Task: estimate the DFT (r2SCAN) result for a neutral C-site vacancy (V_{C}) in Ge4SiC (#119) (simulation box of 30 atoms).
Answer: density of electronic states g(E) within roughly 0.4 eV on either side of the Fermi level 0.207 states/eV per atom

Task: estimate the DFT-PBEsol result for a Fe-for-Pd substitution (Fe_{Pd}) in BaPdAg2In4 (#166) (1-in-4 replacement).
Answer: density of electronic states g(E) within roughly 0.4 eV on either side of the Fermi level 0.426 states/eV per atom, spin polarisation near the Fermi level -3.04 % and largest local magnetic moment (spin contribution) 2.253 Bohr magnetons

Task: estimate the vdW-DF-cx result for ScRuGa5 (P4/mmm).
Answer: density of electronic states g(E) within roughly 0.4 eV on either side of the Fermi level 0.367 states/eV per atom

Task: estimate the hybrid DFT (HSE06) result for a Ni-for-Co substitution (Ni_{Co}) (next to 2 Cu and 6 Sn) in Co2AuCu3Sn6 (#149) (1-in-6 replacement).
Answer: density of electronic states g(E) within roughly 0.4 eV on either side of the Fermi level 0.321 states/eV per atom

Task: estimate the DFT-PBEsol result for a neutral Al-site vacancy (V_{Al}) (site 2 of 2) in TiRu5Al4 (#123) (simulation box of 40 atoms).
Answer: density of electronic states g(E) within roughly 0.4 eV on either side of the Fermi level 0.766 states/eV per atom

Task: estimate the vdW-DF3-opt1 result for a Cu-for-Pd substitution (Cu_{Pd}) in IrRh6Pd (#123) (1-in-4 replacement).
Answer: density of electronic states g(E) within roughly 0.4 eV on either side of the Fermi level 1.308 states/eV per atom

Q: What does DFT (r2SCAN) give for an Ir-for-Co substitution (Ir_{Co}) (site 1 of 3) in Co6Pd (#166) (with 16.7% iridium)?
A: The density of electronic states g(E) within roughly 0.4 eV on either side of the Fermi level is 0.915 states/eV per atom, the spin polarisation near the Fermi level is -60.94 %, the total magnetic moment per cell is 10.29 Bohr magnetons and the largest local magnetic moment (spin contribution) is 2.043 Bohr magnetons.

Q: What does DFT-PBEsol give for In3Al2N4As (Cm)?
A: The density of electronic states g(E) within roughly 0.4 eV on either side of the Fermi level is 0.075 states/eV per atom.

Task: estimate the hybrid DFT (HSE06) result for a neutral Ru vacancy (11-fold site) in YRu6P4 (P-6m2) (33-atom cell).
Answer: density of electronic states g(E) within roughly 0.4 eV on either side of the Fermi level 0.342 states/eV per atom

Q: What does DFT-PBEsol give for a Ba-for-Sr substitution (Ba_{Sr}) in SrPd4Si (#51) (1-in-4 replacement)?
A: The density of electronic states g(E) within roughly 0.4 eV on either side of the Fermi level is 0.340 states/eV per atom.

Q: What does OFR2 give for SrPb3 (Pm-3m)?
A: The density of electronic states g(E) within roughly 0.4 eV on either side of the Fermi level is 0.439 states/eV per atom.

Task: estimate the vdW-DF-C09 result for neutral Ta on the Pd site (Ta_{Pd}) in Ta2PdSe6 (#12) (simulation box of 45 atoms).
Answer: density of electronic states g(E) within roughly 0.4 eV on either side of the Fermi level 0.263 states/eV per atom

Task: estimate the DFT (LDA) result for Fe substituting for Cr (site 3 of 7) in Mo3Cr13 (Amm2) (1 in 26).
Answer: density of electronic states g(E) within roughly 0.4 eV on either side of the Fermi level 1.065 states/eV per atom, spin polarisation near the Fermi level 6.23 %, total magnetic moment per cell 2.288 Bohr magnetons and largest local magnetic moment (spin contribution) 1.831 Bohr magnetons

Task: estimate the DFT (r2SCAN) result for a neutral Ge-site vacancy (V_{Ge}) in Zr4NiGe (#97) (simulation box of 24 atoms).
Answer: density of electronic states g(E) within roughly 0.4 eV on either side of the Fermi level 1.115 states/eV per atom

Task: estimate the r²SCAN+SOC result for SnSi5 (#36).
Answer: density of electronic states g(E) within roughly 0.4 eV on either side of the Fermi level 0.046 states/eV per atom

Q: What does DFT-PBEsol give for neutral interstitial La (La_{i}) in La2Cu6P3 (#157) (simulation box of 33 atoms)?
A: The density of electronic states g(E) within roughly 0.4 eV on either side of the Fermi level is 0.334 states/eV per atom.

Q: What does r²SCAN+SOC give for Hf4ZnGa (#124)?
A: The density of electronic states g(E) within roughly 0.4 eV on either side of the Fermi level is 0.993 states/eV per atom.

Task: estimate the DFT (r2SCAN) result for NbCoAl5 (#123).
Answer: density of electronic states g(E) within roughly 0.4 eV on either side of the Fermi level 0.449 states/eV per atom

Task: estimate the HISS result for α′-Ag3In (#221) (remark: doubtful).
Answer: density of electronic states g(E) within roughly 0.4 eV on either side of the Fermi level 0.272 states/eV per atom

Q: What does DFT-PBEsol give for neutral interstitial B (B_{i}) in Ta2VN3 (#187) (simulation box of 24 atoms)?
A: The density of electronic states g(E) within roughly 0.4 eV on either side of the Fermi level is 0.306 states/eV per atom.

Q: What does DFT-PBEsol give for a neutral Mg vacancy (site 2 of 2) in Mg7TiH16 (Fm-3m) (24-atom cell)?
A: The density of electronic states g(E) within roughly 0.4 eV on either side of the Fermi level is 0.185 states/eV per atom, the total magnetic moment per cell is 0.887 Bohr magnetons and the largest local magnetic moment (spin contribution) is 0.425 Bohr magnetons.

Task: estimate the r²SCAN+SOC result for V3W (Fm-3m).
Answer: density of electronic states g(E) within roughly 0.4 eV on either side of the Fermi level 1.324 states/eV per atom

Task: estimate the r²SCAN+SOC result for a neutral Y-site vacancy (V_{Y}) (next to 1 Bi, 7 Mg and 6 Y) in Mg5Y6Bi (#71) (simulation box of 24 atoms).
Answer: density of electronic states g(E) within roughly 0.4 eV on either side of the Fermi level 0.839 states/eV per atom

Task: estimate the r²SCAN+rVV10 result for a Pb-for-Sb substitution (Pb_{Sb}) in SnSbAs2 (#160) (1-in-7 replacement).
Answer: density of electronic states g(E) within roughly 0.4 eV on either side of the Fermi level 0.377 states/eV per atom